First-principles data

ordered Sr0.5Ca0.5O2 (space group C2/m); DFT (r2SCAN); hole mass (at 4° from a): 1.2 m_e; hole mass (along b): 4.0 m_e; hole mass (at 4° from the normal to the ab plane): 5.4 m_e
Rb2Bi2NpS6 (space group C2/m); r2SCAN+rVV10; hole mass (along b): 0.89 m_e; hole mass (along a): 1.6 m_e; hole mass (normal to the ab plane): 22 m_e